Calculated properties

- YScV2O8 [I-4]: OFR2 effective mass of electrons 2.19 m0
- Li2HgSiS3Te [Cm]: r²SCAN+D3(BJ)-ATM effective mass of electrons 0.23 m0
- rhombohedral ordered MgSi0.5Ge0.5Se3 [R3, no. 146]: r2SCAN effective mass of electrons 0.36 m0
- orthorhombic RbMgAuTe2 [Cmme, no. 67]: PBEsol (remark: doubtful) effective mass of electrons 0.35 m0
- trigonal Na6OTe2 [P-3m1, no. 164]: HSE06 effective mass of electrons 0.22 m0
- rhombohedral RbCs4AuP2 [R-3m, no. 166]: PBEsol effective mass of electrons 0.49 m0
- cubic NaLiSe [F-43m, no. 216]: PBEsol+SOC effective mass of electrons 0.25 m0
- ScGa5N6 [P3m1]: PBEsol effective mass of electrons 0.20 m0